First-principles data

| formula | space group | method | shear modulus G [GPa] | modulus of elasticity in tension [GPa] | Poisson's ratio ν | D_calc [g/cm³] | inverse volume compressibility [GPa] | universal elastic anisotropy index |
|---|---|---|---|---|---|---|---|---|
| Sc₅Ge₄ | C2/m, monoclinic | r²SCAN | 60.7 | 149 | 0.23 | 4.83 | 90.0 | 0.32 |